DFT results

crystal  symmetry  method  result
MgIr  C2/m  r2SCAN  elastic constant (C46) 27.9 GPa
Sr2Ga2SiO7  P21  r2SCAN  elastic constant (C11) 150 GPa; elastic constant (C12) 59.3 GPa; elastic constant (C13) 58.8 GPa; elastic constant (C22) 179 GPa; elastic constant (C23) 78.0 GPa; elastic constant (C33) 176 GPa
C14H16N6NiO4S2  P-1, #2  r²SCAN+rVV10  elastic constant (C11) 26.3 GPa; elastic constant (C12) 12.1 GPa; elastic constant (C13) 7.6 GPa; elastic constant (C22) 18.5 GPa; elastic constant (C23) 9.2 GPa; elastic constant (C33) 42.8 GPa
La3RhIr  C2/m, #12  r2SCAN  elastic constant (C46) 3.4 GPa
TaV2Ge6  C222  r2SCAN  elastic constant (C44) 108 GPa; elastic constant (C55) 110 GPa; elastic constant (C66) 109 GPa
TiNi9Si2  P4/mmm, #123  r2SCAN  elastic constant (C11) 323 GPa; elastic constant (C12) 183 GPa; elastic constant (C13) 186 GPa; elastic constant (C33) 319 GPa; elastic constant (C44) 149 GPa; elastic constant (C66) 141 GPa
BaRuOF4  Pbcm, #57  r2SCAN  elastic constant (C11) 54.5 GPa; elastic constant (C12) 43.5 GPa; elastic constant (C13) 46.1 GPa; elastic constant (C22) 133 GPa; elastic constant (C23) 55.3 GPa; elastic constant (C33) 148 GPa
MnSbS2Br  C2/m, #12  r²SCAN+rVV10  elastic constant (C46) 5.5 GPa
LiSrLuS3  C2/m, #12  r2SCAN  elastic constant (C11) 117 GPa; elastic constant (C12) 29.6 GPa; elastic constant (C13) 37.2 GPa; elastic constant (C22) 130 GPa; elastic constant (C23) 34.7 GPa; elastic constant (C33) 101 GPa
NiRu3P8  P2/m, #10  r2SCAN  elastic constant (C44) 95.3 GPa; elastic constant (C55) 157 GPa; elastic constant (C66) 158 GPa; elastic constant (C15) 5.8 GPa; elastic constant (C25) -3.8 GPa; elastic constant (C35) -5.3 GPa
Cs2KInCl6  Fm-3m  r²SCAN+rVV10  elastic constant (C11) 51.1 GPa; elastic constant (C12) 8.3 GPa; elastic constant (C44) 6.0 GPa
GdRe4Si2  Pnnm  r2SCAN  elastic constant (C44) 128 GPa; elastic constant (C55) 146 GPa; elastic constant (C66) 154 GPa